Computed values

Within PBEsol, a native gold interstitial (Au_i) in AuAl2 (No. 225) (remark: the same calculation in r2SCAN missed its lab check on diffusion in compounds) is found to have a migration barrier of 1.37 eV and a Q (formation plus migration), stoichiometric crystal at 300 °C of 2.62 eV.

V_Ga-mediated Ti_Ga diffusion in zinc blende GaP (No. 216) (path: the lowest for long-range travel, charge -2) was studied in PBEsol (remark: not checked against measurements), where its migration barrier equals 1.71 eV, its migration volume (positive if pressure raises the barrier) equals 1.4 Å3, its lowest slope of migration energy vs. tensile biaxial strain in the (001) plane among hop orientations equals -48 meV/%, its maximum ∂Em/∂ε_biax over orientations, (001) plane, tensile strain positive equals 34 meV/%, its lower limit over orientations of the slope of hopping barrier versus tensile strain, uniaxial loading along [110] equals -38 meV/% and its max. dE_m/dε over orientations (uniaxial stress ∥ [110], tensile ε > 0) equals 35 meV/%.